Computed values

HF-mediated Si–Sn bond scission in the SiGeSn model cluster SiF3-SnH3 in water, associative pathway, 3 additional explicit waters, etchant concentration 1 mol/L by DLPNO-CCSD(T)/CBS//B3LYP-D4 plus ωB97M-V/SMD solvation (remark: this method missed its lab check) => Gibbs free energy of the reactant complex relative to the separated reactants at 25 °C 33.3 kJ/mol, first transition-state Gibbs energy referenced to infinitely separated reactants (silicon–fluorine bond formation and 2 hydrogen transfers, 25 °C) 45.8 kJ/mol, G_rel of the 1st intermediate (adduct, T = 25 °C, referenced to separated reactants) 14.1 kJ/mol, ΔG of TS2 vs. separated reactants (Si–Sn cleavage, 25 °C) 64.0 kJ/mol, second-intermediate free energy referenced to the free reactants (bond broken, entering group bonded to the centre, 25 °C) 48.8 kJ/mol, free energy of the third intermediate, with the bond cleaved and a new group attached to the centre, with respect to the isolated reactants at 25 °C 46.9 kJ/mol
HF-mediated Ge–Si bond scission in the SiGe model cluster GeH3-SiH3 in water, reactants plus 3 explicit H2O, etchant conc. 1 M, direct non-adduct route by r²SCAN-D4/SMD//B3LYP-D4 (remark: this method missed its lab check) => Gibbs free energy of the reactant complex relative to the separated reactants at 25 °C 26.1 kJ/mol, free energy of activation (ΔG‡) measured from the separate reactants for Ge-Si bond rupture accompanied by Ge-F bond formation and hydrogen transfer at 25 °C 166.6 kJ/mol, Gibbs free energy of the product complex relative to the separated reactants at 25 °C 24.7 kJ/mol
aqueous cleavage of the Al-O bond of [Al(OH)3-OSi(OH)3]⁻ (a cluster model of a silicate of Al) by water, 3 extra explicit H2O, pure water, hydrolysis reaction by PBE0-D3(BJ)/SMD//B3LYP-D4 (remark: this method missed its lab check; includes the metal's uptake of water; the metal may hold too few waters; forms with a further bridge, which can be much lower, were left out) => Gibbs free energy of the reactant complex relative to the separated reactants at 25 °C -6.5 kJ/mol, Gibbs energy of the transition state relative to the separated reactants (Al-O breaks and 2 H transfers, 25 °C) 60.2 kJ/mol, Gibbs free energy of the product complex relative to the separated reactants at 25 °C 8.5 kJ/mol
splitting of Si(OSiH3)3–CH3 (a cluster mimicking low-k organosilica) at the Si–C bond by NH2O⁻ under aqueous conditions, associative pathway, 3 additional explicit waters, etchant concentration 1 mol/L by PBE0-D3(BJ)/SMD//B3LYP-D4 (remark: this method missed its lab check) => Gibbs free energy of the reactant complex relative to the separated reactants at 25 °C 36.1 kJ/mol, ΔG_TS1 relative to the sum of the isolated reactants (Si–O bond making, T = 25 °C) 67.0 kJ/mol, G_rel of the 1st intermediate (adduct, T = 25 °C, referenced to separated reactants) 36.0 kJ/mol, ΔG of TS2 vs. separated reactants (Si–O formation, 25 °C) 83.6 kJ/mol, Gibbs free energy change from the separated reactants to the second intermediate, an adduct, at 25 °C 72.0 kJ/mol, Gibbs energy of the third transition state relative to the separated reactants (Si-C breaks and H transfer, 25 °C) 130.6 kJ/mol
GeH(GeH3)2–H + HF reaction in water (Ge–H cleavage, germanium cluster model), reactants plus 3 explicit H2O, etchant conc. 1 M, direct non-adduct route by ωB97M-V/SMD//B3LYP-D4 (remark: this method missed its lab check) => Gibbs free energy of the reactant complex relative to the separated reactants at 25 °C 28.4 kJ/mol, transition-state Gibbs energy with respect to the separated reactants at 25 °C (Ge-F bond forming, Ge-H bond breaking, 4 hydrogen transfers) 145.4 kJ/mol, Gibbs free energy of the product complex relative to the separated reactants at 25 °C 16.3 kJ/mol
aqueous-phase scission of the Si-O linkage by HF with H3O⁺ in the Si(CH3)2(OH)-OH cluster representing a low-κ organosilicate dielectric, explicit solvation by 3 extra waters, 1 molar etchant in preassociated form, direct channel, not via an adduct by LC-ωPBE-D3(BJ)/SMD//B3LYP-D4 (remark: this method missed its lab check) => Gibbs free energy of the reactant complex relative to the separated reactants at 25 °C 13.2 kJ/mol, ΔG(TS) vs. isolated reactants at 25 °C (Si–F formation, Si–O scission, 3 H transfers) 62.1 kJ/mol, Gibbs free energy of the product complex relative to the separated reactants at 25 °C -9.8 kJ/mol
the aqueous cleavage of the Si-N bond of Si(NHSiH3)2(OH)-NHSiH3 (a cluster model of silicon nitride) by F⁻, 3 further explicit waters, etchant at 1 mol/L, associative path by r²SCAN-D4/SMD//B3LYP-D4 (remark: this method missed its lab check) => Gibbs free energy of the reactant complex relative to the separated reactants at 25 °C 15.0 kJ/mol, ΔG_TS1 relative to the sum of the isolated reactants (Si–F bond making, T = 25 °C) 43.2 kJ/mol, G_rel of the 1st intermediate (adduct, T = 25 °C, referenced to separated reactants) 22.7 kJ/mol, Gibbs free energy change from the separated reactants to the second intermediate, an adduct, at 25 °C 54.0 kJ/mol, Gibbs free energy of the product complex relative to the separated reactants at 25 °C -2.3 kJ/mol
aqueous cleavage of the Hf-N bond of Hf(NH2)3-NHHf(NH2)3 (a cluster model of a nitrogen-rich nitride of Hf) by F⁻, 3 added explicit waters, c(etchant) = 1 mol/L, via initial addition of the new group to the metal by LC-ωPBE-D3(BJ)/SMD//B3LYP-D4 (remark: this method missed its lab check; includes the metal's uptake of water; the metal may hold too few waters; forms with a further bridge, which can be much lower, were left out) => Gibbs free energy of the reactant complex relative to the separated reactants at 25 °C -264.4 kJ/mol, ΔG_TS1 relative to the sum of the isolated reactants (Hf–F bond making, T = 25 °C) -238.2 kJ/mol, Gibbs free energy of the intermediate (bond intact, new non-water ligand on the metal) relative to the separated reactants at 25 °C -295.2 kJ/mol, ΔG of TS2 vs. separated reactants (Hf–N cleavage, 25 °C) -260.8 kJ/mol, Gibbs free energy of the product complex relative to the separated reactants at 25 °C -291.2 kJ/mol
neutral Ge–O bond hydrolysis in Ge(OH)3–OGeH3 (GeO2 cluster model) in water, associative route in pure H₂O, 3 explicit waters in addition to the reactants by r²SCAN-D4/SMD//B3LYP-D4 (remark: this method missed its lab check) => Gibbs free energy of the reactant complex relative to the separated reactants at 25 °C 9.9 kJ/mol, G_rel of the 1st intermediate (adduct, T = 25 °C, referenced to separated reactants) 28.4 kJ/mol, Gibbs free energy change from the separated reactants to the second intermediate, an adduct, at 25 °C 48.2 kJ/mol, Gibbs free energy change for forming the third intermediate (adduct) from the isolated reactants at 25 °C 28.8 kJ/mol, ΔG‡ of TS4 (Ge–O bond scission) measured from the separated reactants at 25 °C 32.8 kJ/mol, Gibbs free energy of the product complex relative to the separated reactants at 25 °C 11.4 kJ/mol
the aqueous cleavage of the Si-Si bond of Si(SiH3)F2-SiH3 (a cluster model of silicon) by water (helped by HF), 3 further explicit waters, etchant at 1 mol/L, associative path by ωB97M-V/C-PCM//B3LYP-D4 (remark: this method missed its lab check) => Gibbs free energy of the reactant complex relative to the separated reactants at 25 °C 34.8 kJ/mol, G_rel of the Si–O bond-forming, H-transfer transition state TS1 (25 °C, zero at separated reactants) 66.2 kJ/mol, G_rel of the 1st intermediate (adduct, T = 25 °C, referenced to separated reactants) 55.3 kJ/mol, Gibbs free energy ΔG at 25 °C of the second transition state, in which the Si–Si bond breaks, referenced to infinitely separated reactants 113.5 kJ/mol, second-intermediate free energy referenced to the free reactants (bond broken, entering group bonded to the centre, 25 °C) 91.8 kJ/mol, TS3 Gibbs energy vs. free reactants (4 H transfers, 25 °C) 98.2 kJ/mol
Si-Si bond cleavage in Si(SiH3)2(OH)-SiH3 (a cluster model of silicon) by HF2⁻ in aqueous solution, 1 further explicit water, etchant at 1 mol/L, associative path by ωB97M-V/C-PCM//B3LYP-D4 (remark: this method missed its lab check; with so few waters the separated reactants lie too high, so the etchant seems too reactive) => Gibbs free energy of the reactant complex relative to the separated reactants at 25 °C 15.7 kJ/mol, ΔG_TS1 relative to the sum of the isolated reactants (Si–F bond making, T = 25 °C) 50.3 kJ/mol, G_rel of the 1st intermediate (adduct, T = 25 °C, referenced to separated reactants) 32.5 kJ/mol, second-intermediate free energy referenced to the free reactants (bond broken, entering group bonded to the centre, 25 °C) 55.9 kJ/mol, Gibbs free energy of the product complex relative to the separated reactants at 25 °C -93.9 kJ/mol
hydrolysis of the Si–C bond of SiF3-CH3 (a low-k organosilicate cluster model) in aqueous solution, 1 further explicit water, in pure water, associative path by LC-ωPBE-D3(BJ)/SMD//B3LYP-D4 (remark: this method missed its lab check) => Gibbs free energy of the reactant complex relative to the separated reactants at 25 °C 22.4 kJ/mol, Gibbs energy of the first transition state relative to the separated reactants (2 Si-O bonds form, 25 °C) 71.3 kJ/mol, ΔG(INT) vs. separated reactants (adduct, 25 °C) 66.9 kJ/mol, G_rel(TS2) at 25 °C (Si–C bond rupture and H transfer, separated reactants = 0) 179.7 kJ/mol, Gibbs free energy of the product complex relative to the separated reactants at 25 °C -58.4 kJ/mol
aqueous Si(OH)3-CH(SiH3)2 + OH⁻ reaction (Si-C bond broken, SiC or SiCO cluster model), associative pathway, 3 additional explicit waters, etchant concentration 1 mol/L by r²SCAN-D4/SMD//B3LYP-D4 (remark: this method missed its lab check) => Gibbs free energy of the reactant complex relative to the separated reactants at 25 °C -18.2 kJ/mol, ΔG_TS1 relative to the sum of the isolated reactants (Si–O bond making, T = 25 °C) 41.0 kJ/mol, ΔG(INT) vs. separated reactants (adduct, 25 °C) 21.9 kJ/mol, G_rel(TS2) at 25 °C (Si–C bond rupture and H transfer, separated reactants = 0) 59.2 kJ/mol, Gibbs free energy of the product complex relative to the separated reactants at 25 °C -93.3 kJ/mol
aqueous cleavage of the Si-O bond of Si(OH)2-O in the ring Si(OH)2O(SiH2O) (a cluster model of strained SiO2) by F⁻, associative pathway, 3 additional explicit waters, etchant concentration 1 mol/L by r²SCAN-D4/SMD//B3LYP-D4 (remark: this method missed its lab check) => Gibbs free energy of the reactant complex relative to the separated reactants at 25 °C -0.8 kJ/mol, ΔG_TS1 relative to the sum of the isolated reactants (Si–F bond making, T = 25 °C) 15.9 kJ/mol, ΔG(INT) vs. separated reactants (adduct, 25 °C) -34.8 kJ/mol, ΔG of TS2 vs. separated reactants (Si–O cleavage, 25 °C) -35.0 kJ/mol, Gibbs free energy of the product complex relative to the separated reactants at 25 °C -85.1 kJ/mol
the aqueous cleavage of the Si-O bond of Si(OH)-O at a corner of the prism Si6O9, on the edge between its two triangles, whose other corners bear H (a cluster model of SiO2) by water (helped by H3PO4), 3 further explicit waters, etchant at 1 mol/L, associative path by PBE0-D3(BJ)/SMD//B3LYP-D4 (remark: this method missed its lab check) => Gibbs free energy of the reactant complex relative to the separated reactants at 25 °C 15.4 kJ/mol, ΔG_TS1 relative to the sum of the isolated reactants (Si–O bond making, T = 25 °C) 61.0 kJ/mol, G_rel of the 1st intermediate (adduct, T = 25 °C, referenced to separated reactants) 48.0 kJ/mol, Gibbs free energy of TS2 (2 H transfers) relative to the separated reactants at 25 °C 63.2 kJ/mol, Gibbs free energy change from the separated reactants to the second intermediate, an adduct, at 25 °C 64.9 kJ/mol, ΔG of TS3 vs. separated reactants (Si-O bond breaking, 3 H transfers, 25 °C) 95.2 kJ/mol
Si–Ge bond cleavage in SiF3-GeH3 (a cluster model of SiGe) by OH⁻ in aqueous solution, associative pathway, 3 additional explicit waters, etchant concentration 1 mol/L by ωB97M-V/C-PCM//B3LYP-D4 (remark: this method missed its lab check) => Gibbs free energy of the reactant complex relative to the separated reactants at 25 °C 40.9 kJ/mol, G_rel of the 1st intermediate (adduct, T = 25 °C, referenced to separated reactants) 12.2 kJ/mol, Gibbs free energy change from the separated reactants to the second intermediate, an adduct, at 25 °C -76.5 kJ/mol, Gibbs free energy of TS3 (Si-Ge bond cleavage) relative to the separated reactants at 25 °C -30.9 kJ/mol, free energy of the third intermediate, with the bond cleaved and a new group attached to the centre, with respect to the isolated reactants at 25 °C -49.9 kJ/mol, Gibbs energy of the fourth intermediate relative to the separated reactants (with the bond broken and a new group on the center, 25 °C) -53.7 kJ/mol
the aqueous cleavage of the Si-N bond of Si(OH)3-NH2 (a cluster model of silicon nitride) by water (helped by H2PO4⁻), 3 further explicit waters, etchant at 1 mol/L, associative path by r²SCAN-D4/SMD//B3LYP-D4 (remark: this method missed its lab check) => Gibbs free energy of the reactant complex relative to the separated reactants at 25 °C -2.9 kJ/mol, first transition-state Gibbs energy referenced to infinitely separated reactants (silicon–oxygen bond formation and 2 hydrogen transfers, 25 °C) 7.2 kJ/mol, ΔG(INT) vs. separated reactants (adduct, 25 °C) -18.8 kJ/mol, ΔG of TS2 vs. separated reactants (Si–N cleavage, 25 °C) -4.1 kJ/mol, Gibbs free energy of the product complex relative to the separated reactants at 25 °C -69.0 kJ/mol
aqueous oxidation of the Si-H bond of Si(SiH3)(CH3)(OH)-H (a cluster model of silicon with carbon) by H2O2, microsolvated by 3 additional H2O, c(etchant) = 1 mol/L, oxidation in multiple steps by ωB97M-V/C-PCM//B3LYP-D4 (remark: this method missed its lab check) => Gibbs free energy of the reactant complex relative to the separated reactants at 25 °C 23.8 kJ/mol, ΔG(INT) vs. separated reactants (adduct, 25 °C) 100.7 kJ/mol, ΔG(TS2) vs. separated reactants (O–H formation, Si–H and O–O scission, H transfer, 25 °C) 121.0 kJ/mol, Gibbs free energy of the product complex relative to the separated reactants at 25 °C -430.2 kJ/mol
Ge–Ge bond rupture on H₂O attack in aqueous medium (germanium represented by the cluster Ge(GeH3)3–GeH3), 3 additional explicit water molecules, pure water, direct pathway without an adduct by LC-ωPBE-D3(BJ)/SMD//B3LYP-D4 (remark: this method missed its lab check) => Gibbs free energy of the reactant complex relative to the separated reactants at 25 °C 18.2 kJ/mol, Gibbs energy of the first intermediate relative to the separated reactants (with the bond broken and a new group on the center, 25 °C) 179.3 kJ/mol, second-intermediate free energy referenced to the free reactants (bond broken, entering group bonded to the centre, 25 °C) 174.9 kJ/mol, Gibbs free energy of the product complex relative to the separated reactants at 25 °C 48.2 kJ/mol
HF attack on cyclic SiF2O(SiH2O) (a molecular model of strained SiO2) in aqueous solution with cleavage of the Si–O bond at SiF2-O, associative pathway, 3 additional explicit waters, etchant concentration 1 mol/L by ωB97M-V/C-PCM//B3LYP-D4 (remark: this method missed its lab check) => Gibbs free energy of the reactant complex relative to the separated reactants at 25 °C 35.5 kJ/mol, G_rel of the 1st intermediate (adduct, T = 25 °C, referenced to separated reactants) -16.7 kJ/mol, free energy of the second transition state (Si-F bond formation with 2 hydrogen transfers) with respect to the isolated reactants at 25 °C 18.2 kJ/mol, Gibbs free energy change from the separated reactants to the second intermediate, an adduct, at 25 °C -43.2 kJ/mol, Gibbs free energy change for forming the third intermediate (adduct) from the isolated reactants at 25 °C -51.9 kJ/mol, Gibbs free energy of TS3 (Si-O bond cleavage) relative to the separated reactants at 25 °C -42.4 kJ/mol
Si–O bond cleavage in Si(OH)3-OSi(OH)3 (a cluster model of SiO2) by HF2⁻ in aqueous solution, associative pathway, 2 additional explicit waters, etchant concentration 1 mol/L by ωB97M-V/SMD//B3LYP-D4 (remark: this method missed its lab check) => Gibbs free energy of the reactant complex relative to the separated reactants at 25 °C -10.4 kJ/mol, ΔG_TS1 relative to the sum of the isolated reactants (Si–F bond making, T = 25 °C) 32.2 kJ/mol, ΔG(INT) vs. separated reactants (adduct, 25 °C) 15.5 kJ/mol, G_rel of transition state 2 (H transfer and Si–O bond rupture, 25 °C, zero at the isolated reactants) 27.2 kJ/mol, Gibbs free energy of the product complex relative to the separated reactants at 25 °C -2.3 kJ/mol
oxidation of the Ge–H bond in the SiGe cluster model GeH(SiH3)F–H by H2O2 in aqueous solution, microsolvated by 3 additional H2O, c(etchant) = 1 mol/L, oxidation in multiple steps by LC-ωPBE-D3(BJ)/SMD//B3LYP-D4 (remark: this method missed its lab check) => Gibbs free energy of the reactant complex relative to the separated reactants at 25 °C 26.1 kJ/mol, ΔG(INT) vs. separated reactants (adduct, 25 °C) 65.0 kJ/mol, Gibbs free energy change from the free reactants to the second transition state (H–O bond forms as the Ge–H and O–O bonds break) at 25 °C 161.4 kJ/mol, Gibbs free energy of the product complex relative to the separated reactants at 25 °C -358.8 kJ/mol
aqueous-phase scission of the Si-C linkage by HF with H3O⁺ in the Si(OH)3-CH3 cluster representing a low-κ organosilicate dielectric, 3 additional explicit water molecules, 1 M preassociated etchant, associative pathway by ωB97M-V/SMD//B3LYP-D4 (remark: this method missed its lab check) => Gibbs free energy of the reactant complex relative to the separated reactants at 25 °C 22.4 kJ/mol, first transition-state Gibbs energy referenced to infinitely separated reactants (silicon–fluorine bond formation and 3 hydrogen transfers, 25 °C) 64.7 kJ/mol, ΔG(INT) vs. separated reactants (adduct, 25 °C) 16.8 kJ/mol, G(TS2) − ΣG(isolated reactants) for Si–C breaking with 2 H transfers at 25 °C 157.7 kJ/mol, Gibbs free energy of the product complex relative to the separated reactants at 25 °C -89.0 kJ/mol
aqueous cleavage of the Si-O bond of Si(OH)3-OCH3 (a cluster model of deposited SiO2) by HF, associative pathway, 3 additional explicit waters, etchant concentration 1 mol/L by ωB97M-V/C-PCM//B3LYP-D4 (remark: this method missed its lab check) => Gibbs free energy of the reactant complex relative to the separated reactants at 25 °C 17.4 kJ/mol, ΔG_TS1 relative to the sum of the isolated reactants (Si–F bond making, T = 25 °C) 70.1 kJ/mol, G_rel of the 1st intermediate (adduct, T = 25 °C, referenced to separated reactants) 41.5 kJ/mol, Gibbs free energy of TS2 (2 H transfers) relative to the separated reactants at 25 °C 49.2 kJ/mol, Gibbs free energy change from the separated reactants to the second intermediate, an adduct, at 25 °C 17.0 kJ/mol, Gibbs free energy of TS3 (Si-O bond cleavage) relative to the separated reactants at 25 °C 18.0 kJ/mol
aqueous cleavage of the Si-Si bond of SiF-Si under the dimer of a nine-atom cage cut from Si(100) and capped with H (a cluster model of silicon) by water, 3 additional explicit water molecules, pure water, direct pathway without an adduct by ωB97M-V/SMD//B3LYP-D4 (remark: this method missed its lab check) => Gibbs free energy of the reactant complex relative to the separated reactants at 25 °C 24.0 kJ/mol, ΔG(separated reactants → intermediate) at 25 °C, with the bond cleaved and a new substituent on the central atom 73.3 kJ/mol, Gibbs free energy of TS2 (2 H transfers) relative to the separated reactants at 25 °C 74.4 kJ/mol, Gibbs free energy of the product complex relative to the separated reactants at 25 °C -72.8 kJ/mol
aqueous YCl2(H2O)-OY(OH)2(H2O) + F⁻ reaction (Y–O cleavage, Y2O3 cluster model), 3 added explicit waters, c(etchant) = 1 mol/L, via initial addition of the new group to the metal by LC-ωPBE-D3(BJ)/SMD//B3LYP-D4 (remark: this method missed its lab check; includes the metal's uptake of water; the metal may hold too few waters; forms with a further bridge, which can be much lower, were left out) => Gibbs free energy of the reactant complex relative to the separated reactants at 25 °C -78.5 kJ/mol, ΔG_TS1 relative to the sum of the isolated reactants (Y–F bond making, T = 25 °C) -47.3 kJ/mol, Gibbs free energy of the intermediate (bond intact, new non-water ligand on the metal) relative to the separated reactants at 25 °C -89.9 kJ/mol, ΔG of TS2 vs. separated reactants (Y–O cleavage, 25 °C) -43.0 kJ/mol, Gibbs free energy of the product complex relative to the separated reactants at 25 °C -48.1 kJ/mol
splitting of Si(CH3)(OH)2–OSiH3 (a cluster mimicking low-k organosilica) at the Si–O bond by NH2O⁻ under aqueous conditions, associative pathway, 3 additional explicit waters, etchant concentration 1 mol/L by LC-ωPBE-D3(BJ)/SMD//B3LYP-D4 (remark: this method missed its lab check) => Gibbs free energy of the reactant complex relative to the separated reactants at 25 °C -23.4 kJ/mol, ΔG_TS1 relative to the sum of the isolated reactants (Si–O bond making, T = 25 °C) 30.0 kJ/mol, ΔG(INT) vs. separated reactants (adduct, 25 °C) 18.1 kJ/mol, ΔG of TS2 vs. separated reactants (Si–O cleavage, 25 °C) 40.0 kJ/mol, Gibbs free energy of the product complex relative to the separated reactants at 25 °C -2.6 kJ/mol
aqueous-phase Si–N bond breaking by HF in silicon nitride modeled by the Si(NH2)F2-N(SiH3)2 cluster, associative pathway, 3 additional explicit waters, etchant concentration 1 mol/L by ωB97M-V/SMD//B3LYP-D4 (remark: this method missed its lab check) => Gibbs free energy of the reactant complex relative to the separated reactants at 25 °C 29.6 kJ/mol, first transition-state Gibbs energy referenced to infinitely separated reactants (silicon–fluorine bond formation and 4 hydrogen transfers, 25 °C) 38.0 kJ/mol, G_rel of the 1st intermediate (adduct, T = 25 °C, referenced to separated reactants) -34.8 kJ/mol, ΔG of TS2 vs. separated reactants (Si–O formation, 25 °C) -25.6 kJ/mol, Gibbs free energy change from the separated reactants to the second intermediate, an adduct, at 25 °C -46.6 kJ/mol, TS3 Gibbs energy vs. free reactants (3 H transfers, 25 °C) -9.8 kJ/mol
acid hydrolysis of the Si–N bond in the silicon nitride cluster model Si(OH)3-NH2 by H3O⁺ in aqueous solution, associative pathway, 4 additional explicit waters, etchant concentration 1 mol/L by DLPNO-CCSD(T)/CBS//B3LYP-D4 plus ωB97M-V/SMD solvation (remark: this method missed its lab check) => Gibbs free energy of the reactant complex relative to the separated reactants at 25 °C -16.2 kJ/mol, ΔG_TS1 relative to the sum of the isolated reactants (Si–O bond making, T = 25 °C) -3.6 kJ/mol, G_rel of the 1st intermediate (adduct, T = 25 °C, referenced to separated reactants) -23.6 kJ/mol, Gibbs free energy change from the separated reactants to the second intermediate, an adduct, at 25 °C -3.4 kJ/mol, Gibbs free energy of TS3 (Si-N bond cleavage) relative to the separated reactants at 25 °C 9.9 kJ/mol, Gibbs free energy of the product complex relative to the separated reactants at 25 °C -79.6 kJ/mol
Ga–P bond cleavage in Ga(OH)2(H2O)-PH2 (a cluster model of GaP) by OH⁻ in aqueous solution, 4 more waters included explicitly, 1 mol dm⁻³ etchant, proceeds by hydrolysis by ωB97M-V/SMD//B3LYP-D4 (remark: this method missed its lab check; includes the metal's uptake of water; the metal may hold too few waters) => Gibbs free energy of the reactant complex relative to the separated reactants at 25 °C -55.3 kJ/mol, Gibbs energy of the intermediate relative to the separated reactants (with the bond broken and no new group other than water on the metal, 25 °C) 21.7 kJ/mol, Gibbs free energy of the product complex relative to the separated reactants at 25 °C -62.6 kJ/mol
Si-Si scission by F⁻(aq) (Si model cluster: SiH2(OH)-SiH2OH), associative pathway, 3 additional explicit waters, etchant concentration 1 mol/L by PBE0-D3(BJ)/SMD//B3LYP-D4 (remark: this method missed its lab check) => Gibbs free energy of the reactant complex relative to the separated reactants at 25 °C 5.7 kJ/mol, ΔG_TS1 relative to the sum of the isolated reactants (Si–F bond making, T = 25 °C) 34.7 kJ/mol, G_rel of the 1st intermediate (adduct, T = 25 °C, referenced to separated reactants) 27.3 kJ/mol, Gibbs free energy ΔG at 25 °C of the second transition state, in which the Si–Si bond breaks, referenced to infinitely separated reactants 67.4 kJ/mol, second-intermediate free energy referenced to the free reactants (bond broken, entering group bonded to the centre, 25 °C) 55.5 kJ/mol, Gibbs free energy of the product complex relative to the separated reactants at 25 °C -77.4 kJ/mol
the aqueous cleavage of the Si-C bond of Si(CH2SiH3)2(OH)-CH2SiH3 (a cluster model of SiC or SiCO) by F⁻, 3 further explicit waters, etchant at 1 mol/L, associative path by ωB97M-V/SMD//B3LYP-D4 (remark: this method missed its lab check) => Gibbs free energy of the reactant complex relative to the separated reactants at 25 °C 22.0 kJ/mol, ΔG(INT) vs. separated reactants (adduct, 25 °C) 64.3 kJ/mol, G_rel(TS2) at 25 °C (Si–C bond rupture and H transfer, separated reactants = 0) 145.2 kJ/mol, Gibbs free energy of the product complex relative to the separated reactants at 25 °C -42.5 kJ/mol